Calculated properties

| Compound | Case | Method | Remark | Result |
|---|---|---|---|---|
| amorphous In-Ga oxide (In:Ga = 3:1) | O atom (bonded to 2 In and 1 Ga; 2.59 Å from the defect) at an O vacancy holding one H (charge +1; as H on metal; the missing O was bonded to 3 In and 1 Ga; nearest metals In at 2.0 Å, In at 2.4 Å, Ga at 2.5 Å, In at 2.6 Å and In at 2.8 Å) | r²SCAN | such values missed their lab check; a learned potential made the glass; includes a lasting rearrangement of the glass | NQCC C_Q for ¹⁷O 5.16 MHz; η (EFG) 0.34 |
| Ga-Zn-O in the amorphous phase (Ga:Zn at. ratio 1:5) | O atom (bonded to 3 Zn; 3.07 Å from the defect) at an O vacancy with one H 2.5 Å away (charge -1; as H on metal; the missing O was bonded to 1 Ga and 3 Zn; the metals nearest to the vacant site are Ga at 1.6 Å, Zn at 1.6 Å, Zn at 1.7 Å, Zn at 2.5 Å and Ga at 3.2 Å) | r²SCAN | such values missed their lab check; a learned potential made the glass; metals trap two of the electrons, and in HSE06 such forms are almost never as stable as charge +1 | NQCC C_Q for ¹⁷O 4.27 MHz; η (EFG) 0.21 |
| amorphous In-Ga-Zn oxide (In:Ga:Zn = 1:4:1) | O atom (bonded to 2 Ga and 1 Zn; 2.84 Å from the defect) at an O vacancy holding two H (charge +2; as one H on metal and a hydroxyl; the missing O was bonded to 1 In, 1 Ga and 1 Zn; nearest metals Ga at 2.1 Å, Zn at 2.2 Å, In at 2.7 Å, Ga at 2.8 Å and Zn at 3.1 Å) | HSE06 on r2SCAN geometries | such values missed their lab check; a learned potential made the glass | NQCC C_Q for ¹⁷O 6.02 MHz |
| amorphous-phase Ga2O3 | O atom (bonded to 3 Ga at 1.84 to 1.99 Å) (the lower in coupling of 2 such), sample 8, generated by quenching, no defect introduced | r2SCAN with semicore states | such values missed their lab check; a learned potential made the glass | NQCC C_Q for ¹⁷O 5.00 MHz |